Computed values

| Compound | Space group | Case | Functional | Remark | Result |
|---|---|---|---|---|---|
| CdZnSSe | P3m1, No. 156 | Cl(S) (next to 4 Cd), 25% Cl-doped | PBEsol | doubtful | total spin magnetic moment of the cell 0.183 Bohr magnetons; maximum atom-resolved spin moment 0.044 Bohr magnetons |
| tilasite (CaMgAsO4F) | - | P(O) (3-fold site), 12.5% P-doped | LDA | - | total spin magnetic moment of the cell 1 Bohr magnetons; maximum atom-resolved spin moment 0.801 Bohr magnetons |
| Mg2CdS2Se | Cmc21 | Sb substituting for Mg, 1 in 12 | PBEsol | - | total spin magnetic moment of the cell 1 Bohr magnetons; maximum atom-resolved spin moment 0.303 Bohr magnetons |
| Zn2PBr | I-42d, No. 122 | P(Br)⁰, 32-atom host supercell | HISS | doubtful | total spin magnetic moment of the cell 2 Bohr magnetons |
| LaInF6 | Fm-3m, No. 225 | O(F), 1/24 substitution | WC | - | total spin magnetic moment of the cell 1 Bohr magnetons; maximum atom-resolved spin moment 0.910 Bohr magnetons |
| 2H-BaNiO3 | P63/mmc | Ta substituting for Ni, 1 in 6 | PBEsol | - | total spin magnetic moment of the cell 1 Bohr magnetons; maximum atom-resolved spin moment 0.315 Bohr magnetons |
| BaO6Br2 | C2/c | neutral Br vacancy, 36-atom cell | r²SCAN | - | total spin magnetic moment of the cell 1 Bohr magnetons; maximum atom-resolved spin moment 0.335 Bohr magnetons |
| B2 MnPd | Pm-3m | Fe substituting for Mn, 1 in 16 | r²SCAN | doubtful | total spin magnetic moment of the cell 0.682 Bohr magnetons |
| NaCaIrH6 | F-43m, No. 216 | V(H)⁰, 72-atom host supercell | PBEsol | - | total spin magnetic moment of the cell 1 Bohr magnetons; maximum atom-resolved spin moment 0.115 Bohr magnetons |
| AlPS3Se | P1, No. 1 | Co(Al), 1/6 substitution | OFR2 | - | total spin magnetic moment of the cell 4 Bohr magnetons; maximum atom-resolved spin moment 2.307 Bohr magnetons |
| Ba3ZrFe2O9 | P-3m1 | S substituting for O (next to 2 Fe), 3.7% S | HISS | - | total spin magnetic moment of the cell 24 Bohr magnetons |
| Al2TaNbO8 | Cm, No. 8 | V(O)⁰ (site 6 of 8), 36-atom host supercell | r2SCAN+rVV10 | - | total spin magnetic moment of the cell 2 Bohr magnetons; maximum atom-resolved spin moment 0.510 Bohr magnetons |
| Na2CdTiO4 | I-4 | P substituting for O, 1 in 16 | r²SCAN | - | total spin magnetic moment of the cell 1 Bohr magnetons; maximum atom-resolved spin moment 0.487 Bohr magnetons |
| cotunnite HfO2 | Pnma | Mo substituting for Hf, 1 in 8 | mBEEF | - | total spin magnetic moment of the cell 2 Bohr magnetons; maximum atom-resolved spin moment 1.693 Bohr magnetons |
| Mg2ZnS2Se | Cmc2_1, No. 36 | Bi(Zn), 1/8 substitution | LDA | - | total spin magnetic moment of the cell 1.002 Bohr magnetons; maximum atom-resolved spin moment 0.382 Bohr magnetons |
| copper metasilicate | Pmma, No. 51 | Pt(Cu), 1/6 substitution | MS1 | not the ground state | total spin magnetic moment of the cell 5 Bohr magnetons; maximum atom-resolved spin moment 0.734 Bohr magnetons |
| delafossite LaCuO2 | R-3m | Be substituting for Cu, 12.5% Be | PBEsol | doubtful: the cell isn't fully relaxed | total spin magnetic moment of the cell 0.792 Bohr magnetons; maximum atom-resolved spin moment 0.012 Bohr magnetons |
| Li2CrCl4 | C2/c, No. 15 | K(Li) (6-fold site), 1/8 substitution | PBEsol | not the ground state | total spin magnetic moment of the cell 16 Bohr magnetons; maximum atom-resolved spin moment 3.497 Bohr magnetons |
| Cs2SbSnH | P-1, No. 2 | Sb(i)⁰, 30-atom host supercell | PBEsol | doubtful: the moment doesn't fit the electron count, so bands are partly filled on this k-mesh | total spin magnetic moment of the cell 0.766 Bohr magnetons; maximum atom-resolved spin moment 0.119 Bohr magnetons |
| Na2NiSnO4 | P2/m, No. 10 | Na(Ni)⁰, 32-atom host supercell | LDA | - | total spin magnetic moment of the cell 5 Bohr magnetons; maximum atom-resolved spin moment 1.278 Bohr magnetons |
| CrIr2Rh | P4/mmm, No. 123 | V(Rh)⁰, 32-atom host supercell | AM05 | doubtful | total spin magnetic moment of the cell 9.905 Bohr magnetons |
| c-indium oxide | - | Gd(In) (site 2 of 2), 1/16 substitution | PBEsol | - | total spin magnetic moment of the cell 7 Bohr magnetons; maximum atom-resolved spin moment 6.835 Bohr magnetons |
| MgHgSe2 | P1 | Au substituting for Hg (site 2 of 2), 12.5% Au | PBEsol | - | total spin magnetic moment of the cell 1 Bohr magnetons; maximum atom-resolved spin moment 0.245 Bohr magnetons |
| stannite-type CuMn2InSe4 | - | Cu(Mn)⁰, 32-atom host supercell | r²SCAN | - | total spin magnetic moment of the cell 4 Bohr magnetons; maximum atom-resolved spin moment 4.375 Bohr magnetons |
| Zn6S5Se | P31m, No. 157 | V(Zn)⁰ (site 2 of 3), 36-atom host supercell | rev-vdW-DF2 | doubtful: the moment doesn't fit the electron count, so bands are partly filled on this k-mesh | total spin magnetic moment of the cell 0.969 Bohr magnetons; maximum atom-resolved spin moment 0.176 Bohr magnetons |
| RbNaMg2Bi2 | P4mm | Li substituting for Mg, 1 in 8 | PBEsol | doubtful | total spin magnetic moment of the cell 0.310 Bohr magnetons; maximum atom-resolved spin moment 0.043 Bohr magnetons |
| Mg5Zn3O8 | I4/mmm, No. 139 | Cu(Mg) (site 2 of 2), 1/10 substitution | r²SCAN | - | total spin magnetic moment of the cell 1 Bohr magnetons; maximum atom-resolved spin moment 0.652 Bohr magnetons |
| Al3P2As | P2_1, No. 4 | Si(P) (site 2 of 2), 1/16 substitution | HSE06 | doubtful | total spin magnetic moment of the cell 0.000 Bohr magnetons; maximum atom-resolved spin moment 0.000 Bohr magnetons |
| Al6Ge5 | R-3c, No. 167 | Cr(Al), 1/24 substitution | PBE0 | - | total spin magnetic moment of the cell 3 Bohr magnetons; maximum atom-resolved spin moment 3.748 Bohr magnetons |
| Rb2KMnF6 | I4/m, No. 87 | V(F)⁰ (6-fold site), 30-atom host supercell | r²SCAN | - | total spin magnetic moment of the cell 13 Bohr magnetons; maximum atom-resolved spin moment 3.973 Bohr magnetons |
| Cs2NaAlF6 | Fm-3m, No. 225 | Na(Al)⁰, 40-atom host supercell | mTASK | - | total spin magnetic moment of the cell 1.995 Bohr magnetons; maximum atom-resolved spin moment 0.217 Bohr magnetons |
| HfV2MoO10 | Pmn2_1, No. 31 | Ti(V) (site 2 of 2), 1/4 substitution | HSE06 | doubtful | total spin magnetic moment of the cell 1 Bohr magnetons |